DFT results

| formula | space group | method | volume-normalized absorption cross section of a small nanosphere in water (400–700 nm) [μm²/μm³] | volume-normalized absorption cross section of a small nanosphere in water (700–1350 nm) [μm²/μm³] |
|---|---|---|---|---|
| Ag2AuZn3 | Fmmm | DFT (r2SCAN) | 16 | 2.3 |
| WMo | P4/nmm | DFT (r2SCAN) | 9.5 | 5.0 |
| CuIn2SbO6 | R3 | DFT (r2SCAN) | 3.0 | 4.1 |
| Sc4AlC2Bi | P-6m2 | DFT (r2SCAN) | 19 | 6.2 |
| Sc4NiC2Bi | P-6m2 | DFT (r2SCAN) | 14 | 6.3 |
| Ni4GaSn | Pmc21 | DFT (r2SCAN) | 23 | 4.8 |
| MgCu2Au2 | C2/m | DFT (r2SCAN) | 27 | 1.8 |
| Sb | Pm-3m | r²SCAN+rVV10 | 2.7 | 0.82 |
| BiAlTaO6 | P312 | DFT (r2SCAN) | 13 | 5.5 |
| ZrAu2Zn3 | P6/mmm | DFT (r2SCAN) | 16 | 5.5 |
| V5W4Mn | P4/mmm | DFT (r2SCAN) | 11 | 4.3 |
| Sr2Pd4Sn3Ge | P-4m2 | DFT (r2SCAN) | 39 | 3.7 |